{"formula": "CaFeIrGe2", "sg": "F222", "case": "ordered I-4m2 structure", "xc": "r2SCAN", "magnetic moment [μB per atom]": 0.55}